transition-state theory on optB88-vdW//r2SCAN+rVV10 predicts that the reaction [C2H3O2]* + Hf(NMe2)4 → NMe2* + [C2H3O2]Hf(NMe2)3* (Hf(NMe2)4 = tetrakis(dimethylamido)hafnium) at a full inhibitor layer of acetic acid (bound by AcOH → C2H3O2* + H*; 3.2 per nm²) on bare C54-TiSi2(001) (1.57 nm² cell, gas at 10 Pa) (remark: not checked against measurements; from a constrained structure, not a true saddle; the slab has a lower form; with estimated vibrations) has a log k$_b$ (base 10, backward reaction, s⁻¹) at 250 °C of 11.4.
optB88-vdW//r2SCAN+rVV10 predicts that the reaction HfCl4 → HfCl3* + Cl* at a full inhibitor layer of phenol (bound by phenol → C6H5O* + ½ H2; 2.7 per nm²) on bare W(110) surface (1.48 nm² cell) (remark: not checked against measurements) has a reaction energy to the adsorbed products, relative to the separated reactants of -1.23 eV.
r2SCAN+rVV10 gives Mo(CO)6 adsorbed on a full inhibitor layer of benzenethiol (bound by PhSH → C6H5S* + ½ H2; 2.8 per nm²) on bare (100) face of TiN (1.78 nm² cell) (remark: not checked against measurements; its electronic state is in doubt) an E$_{ads}$ of the molecule (negative = bound) of -0.52 eV.
optB88-vdW//r2SCAN+rVV10 predicts that the reaction HfCl4 → HfCl4* (between the inhibitors) at a full inhibitor layer of butyltrihydroxysilane (bound by Si(nBu)(OH)3 → SiC4H11O3* + ½ H2; 5.1 per nm²), less one molecule per cell, on bare Ru(0001) surface (1.57 nm² cell) (remark: not checked against measurements; the reference layer relaxed to a lower form) has a reaction energy to the adsorbed products, relative to the separated reactants of -1.72 eV.
transition-state theory on ωB97M-V//r2SCAN+rVV10 predicts that the reaction Si-H* + Ge2H6 → Si-GeH3* + GeH4 on Si(110) covered by a monolayer of hydrogen (one atom bound to each uppermost Si) (1.25 nm² cell, gas at 10 Pa) (remark: r2SCAN+rVV10 missed its lab check on sticking probabilities; a lower path may exist; an upper limit; with estimated vibrations) has a log10 of the site-normalized net reaction rate in s⁻¹ at 150 °C, with competing channels neglected of -29.5, a log10 of the site-normalized net reaction rate in s⁻¹ at 250 °C, with competing channels neglected of -23.7, a log10 of the site-normalized net reaction rate in s⁻¹ at 350 °C, with competing channels neglected of -19.8 and a log10 of the site-normalized net reaction rate in s⁻¹ at 450 °C, with competing channels neglected of -16.9.
transition-state theory on rev-vdW-DF2//r2SCAN+rVV10 gives the reaction [C6H6N]* + HfCl4 → Cl* + [C6H6N]HfCl3 at a full inhibitor layer of aniline (bound by aniline → C6H6N* + H*; 2.7 per nm²) on bare amorphous Al2O3 (1.11 nm² cell, gas at 10 Pa) (remark: not checked against measurements; from a constrained structure, not a true saddle; one patch of a glass that a learned potential made; the products lie above the transition state; with estimated vibrations) an Arrhenius activation energy at 250 °C, relative to the adsorbed state of 0.66 eV, a log10 of the rate constant from the adsorbed state in s⁻¹ at 250 °C of 6.8 and a log10 γ (γ = reaction probability per collision) at 250 °C of -2.5.
transition-state theory on r2SCAN+rVV10 predicts that the reaction Ru(EtCp)2 → Ru(EtCp)* + EtCp* (Ru(EtCp)2 = bis(ethylcyclopentadienyl)ruthenium) on (0001) surface of cobalt with all fcc hollow sites occupied by hydrogen atoms (0.84 nm² cell, gas at 10 Pa) (remark: this method missed its lab check on sticking probabilities; a higher saddle may lie on the way; an unconfirmed saddle; another reaction may be faster; crowded by its periodic images; with estimated vibrations) has a log10(ν / s⁻¹) of the reaction out of the adsorbed state at 250 °C of 12.5 and a log10 of the rate constant from the adsorbed state in s⁻¹ at 250 °C of -8.4.
rev-vdW-DF2//r2SCAN+rVV10 predicts that tricarbonyl(trimethylenemethane)ruthenium adsorbed on bare amorphous HfO2 (1.19 nm² cell) (remark: this method missed its lab check on desorption; one patch of a glass that a learned potential made; the adsorbed molecule has a nearly broken bond) has an E$_{ads}$ of the molecule (negative = bound) of -0.82 eV.
transition-state theory on rev-vdW-DF2//r2SCAN+rVV10 (no better than guessing on published processes) gives the initial uptake of bis(ethylcyclopentadienyl)ruthenium with no inhibitor on bare cubic TaN(100), distorted versus methylated amorphous SiO2 (a model of SiOCH), with 2.8 Si-CH3 and 1.4 OH per nm² (precursor at 10 Pa) (remark: this method missed its lab check on sticking probabilities; first steps on ideal surfaces, not a film's selectivity; one patch of a glass that a learned potential made; the limits are for a further step that takes 1 s or no time; the slab may have a lower form; this approach missed its lab check on selectivity; uptake on SiOCH may be too high; uptake on TaN(100) may be too high) a lower bound on log10 of the TaN(100):SiOCH uptake-rate ratio at 150 °C of 12.9 and a log10 of the TaN(100)/SiOCH uptake rate ratio, upper limit, at 150 °C of 15.9.
transition-state theory on optB88-vdW//r2SCAN+rVV10 predicts that the reaction MoO2(acac)2 → MoO(acac)2* + O* (MoO2(acac)2 = bis(acetylacetonato)dioxomolybdenum) on bare Cu(111) surface (1.48 nm² cell, gas at 10 Pa) (remark: r2SCAN+rVV10 missed its lab check on sticking probabilities; the path was followed in a higher electronic state; the product can fall back, so it assumes a further step that takes 1 s; with estimated vibrations) has a log10 of the site-normalized net reaction rate in s⁻¹ at 150 °C, with competing channels neglected of -12.4, a log10 of the site-normalized net reaction rate in s⁻¹ at 250 °C, with competing channels neglected of -10.7, a log10 of the site-normalized net reaction rate in s⁻¹ at 350 °C, with competing channels neglected of -11.5 and a log10 of the site-normalized net reaction rate in s⁻¹ at 450 °C, with competing channels neglected of -12.2.
r2SCAN+rVV10 gives H2 adsorbed on amorphous MoO3 with 4.1 OH per nm² (a model of molybdenum's native oxide), carrying the product of Mo(cht)(CO)3 → Mo(cht)(CO)2* + CO (1.46 nm² cell) (remark: one patch of a glass that a learned potential made; the precursor's own reaction is doubtful; the reference surface relaxed to a lower form) a d$_{min}$(H_molecule–O_surface) of 2.67 angstrom and a net charge of the adsorbed molecule by Bader charge analysis of 0.00 e.
optB88-vdW//r2SCAN+rVV10 gives the reaction BuSH → SH* + C4H9* (BuSH = butanethiol) on bare cubic TaN(100), distorted (1.54 nm² cell) (remark: not checked against measurements; a structure isn't fully relaxed; its electronic state is in doubt; the ideal slab's distortion is peculiar to this cell) an energy change from isolated reactants to adsorbed products, surface annealed of -2.75 eV.
transition-state theory on r2SCAN+rVV10 gives bis(ethylcyclopentadienyl)ruthenium adsorbed on a full inhibitor layer of (dimethylamino)dimethyl(3,3,3-trifluoropropyl)silane (bound by SiMe2(C2H4CF3)(NMe2) + H* → SiC5H10F3* + C2H7N; 2.1 per nm²), less one molecule per cell, on amorphous SiO2 with 4.1 OH per nm² (1.45 nm² cell) (remark: not checked against measurements; one patch of a glass that a learned potential made; the slab has a lower form; with estimated vibrations) an Arrhenius activation energy E$_a$,des for desorption of the intact molecule, T = 250 °C of 1.04 eV, a log10 of the pre-exponential for desorption of the adsorbed molecule without reaction, in s⁻¹, at 250 °C of 18.2, a 150 °C rate constant for desorption as the intact molecule, as log10(k/s⁻¹) of 5.8, a 250 °C rate constant for desorption as the intact molecule, as log10(k/s⁻¹) of 8.2 and a 350 °C rate constant for desorption as the intact molecule, as log10(k/s⁻¹) of 9.8.
transition-state theory on HSE06-D3(BJ)//r2SCAN+rVV10 predicts that the reaction MoF6 → MoF5* + F* on Ge(100)-(2×1):H with one H per dimer atom (1.28 nm² cell, gas at 10 Pa) (remark: r2SCAN+rVV10 missed its lab check on sticking probabilities; a structure isn't fully relaxed; an electron probably moves on adsorption; its electronic state is in doubt; the product can fall back, so it assumes a further step that takes 1 s; with estimated vibrations) has a log10 of the site-normalized net reaction rate in s⁻¹ at 150 °C, with competing channels neglected of -14.7, a log10 of the site-normalized net reaction rate in s⁻¹ at 250 °C, with competing channels neglected of -14.3, a log10 of the site-normalized net reaction rate in s⁻¹ at 350 °C, with competing channels neglected of -13.9 and a log10 of the site-normalized net reaction rate in s⁻¹ at 450 °C, with competing channels neglected of -13.7.
transition-state theory on rev-vdW-DF2//r2SCAN+rVV10 gives the reaction [C6H6N]* + MoO2Cl2 → Cl* + [C6H6N]MoO2Cl at a full inhibitor layer of aniline (bound by aniline + OH* → C6H6N* + H2O; 3.3 per nm²) on hydroxylated hexagonal La$_2$O$_3$(0001) slab with a surface OH concentration of 10.0 nm⁻² (1.20 nm² cell, gas at 10 Pa) (remark: not checked against measurements; from a constrained structure, not a true saddle; other bonds change too; the constraint may raise the top; the separated products may be too high; the slab has a lower form; the surface has many forms, and lower ones may exist; with estimated vibrations) a log10 of the site-normalized net reaction rate in s⁻¹ at 250 °C, with competing channels neglected of -1.3, a log10 of the site-normalized net reaction rate in s⁻¹ at 400 °C, with competing channels neglected of -1.3 and a log10 of the site-normalized net reaction rate in s⁻¹ at 550 °C, with competing channels neglected of -1.3.
optB88-vdW//r2SCAN+rVV10 predicts that the reaction MoO2Cl2 → MoO2Cl2* (between the inhibitors) at a full inhibitor layer of butanethiol (bound by BuSH → C4H9S* + H*; 4.4 per nm²), less one molecule per cell, on bare (010) surface plane of NiSi (Pnma indexing, shortest cell edge along b) (1.13 nm² cell) (remark: not checked against measurements; the reference layer relaxed to a lower form; the slab has a lower form; the top may be a constrained point on the way into the layer) has an E$_{TS}$ − E(separated reactants) of -0.39 eV and a transition-state energy relative to the adsorbed state of 0.36 eV.
transition-state theory on rev-vdW-DF2//r2SCAN+rVV10 (no better than guessing on published processes) predicts that the initial uptake of MoCl5 with no inhibitor on bare Mo(110) versus α-cristobalite SiO2(101) with 4.9 single silanols per nm² (precursor at 10 Pa) (remark: this method missed its lab check on sticking probabilities; first steps on ideal surfaces, not a film's selectivity; this approach missed its lab check on selectivity; uptake on Mo(110) may be too high; uptake on hydroxylated cristobalite may be too low) has an uptake rate ratio, Mo(110) versus hydroxylated cristobalite (log10), at 250 °C of 3.7, an uptake rate ratio, Mo(110) versus hydroxylated cristobalite (log10), at 400 °C of 4.2 and an uptake rate ratio, Mo(110) versus hydroxylated cristobalite (log10), at 550 °C of 4.5.
transition-state theory on HSE06-D3(BJ)//r2SCAN+rVV10 predicts that H2 adsorbed on hydroxylated monoclinic ZrO2(-111), with 4.5 bridging OH per nm², carrying the product of O-H* + MoO2(acac)2 → O-MoO2(acac)* + Hacac (1.33 nm² cell) (remark: not checked against measurements) has an Arrhenius activation energy E$_a$,des for desorption of the intact molecule, T = 250 °C of 0.09 eV, a 150 °C rate constant for desorption as the intact molecule, as log10(k/s⁻¹) of 12.6, a 250 °C rate constant for desorption as the intact molecule, as log10(k/s⁻¹) of 12.8, a 350 °C rate constant for desorption as the intact molecule, as log10(k/s⁻¹) of 13.0 and a 450 °C rate constant for desorption as the intact molecule, as log10(k/s⁻¹) of 13.0.
r2SCAN+rVV10 gives tetrakis(tert-butoxo)hafnium adsorbed on amorphous Si$_2$N$_2$O surface terminated with 1.7 NH$_2$, 3.4 OH and 3.4 NH groups per nm² (1.18 nm² cell) (remark: a lower, reacted state exists; crowded by its periodic images; one patch of a glass that a learned potential made; the slab has a lower form) a change in the cell's dipole moment on adsorption (positive if its positive end points outward) of 0.07 e Å, a zero-point energy (ZPE) contribution to the adsorption energy of 0.10 eV and a harmonic adsorption entropy at 250 °C and 1 bar of -283 J/(mol K).
transition-state theory on optB88-vdW//r2SCAN+rVV10 (no better than guessing on published processes) predicts that the initial uptake of MoCl5 with no inhibitor on bare Mo(110) versus β-Si3N4(0001) with 6.0 Si-H and 6.0 NH per nm² (precursor at 10 Pa) (remark: r2SCAN+rVV10 missed its lab check on sticking probabilities; first steps on ideal surfaces, not a film's selectivity; this approach missed its lab check on selectivity; uptake on H-terminated Si3N4 is rough; uptake on Mo(110) may be too high) has a log10 of the adsorption rate ratio Mo(110)/H-terminated Si$_3$N$_4$ at 250 °C of 9.6, a log10 of the adsorption rate ratio Mo(110)/H-terminated Si$_3$N$_4$ at 400 °C of 8.4 and a log10 of the adsorption rate ratio Mo(110)/H-terminated Si$_3$N$_4$ at 550 °C of 7.6.
transition-state theory on rev-vdW-DF2//r2SCAN+rVV10 predicts that the reaction HfCl4 → HfCl3* + Cl* at a full inhibitor layer of 3-hexyne (bound by hexyne + H* → C6H11*; 2.8 per nm²) on wurtzite CoO(0001) with 5.7 bridging OH per nm² (a model of cobalt's native oxide) (1.40 nm² cell, gas at 10 Pa) (remark: not checked against measurements; from a constrained structure, not a true saddle; in the adsorbed product the ligand only bridges to the surface; the product can fall back, so it assumes a further step that takes 1 s; the top may be a constrained point on the way into the layer; the top of the way in, as none of the reaction's own was located; this method nearly closes the oxide's gap; with estimated vibrations) has a log10 of the site-normalized net reaction rate in s⁻¹ at 150 °C, with competing channels neglected of -8.8, a log10 of the site-normalized net reaction rate in s⁻¹ at 250 °C, with competing channels neglected of -9.6 and a log10 of the site-normalized net reaction rate in s⁻¹ at 350 °C, with competing channels neglected of -10.1.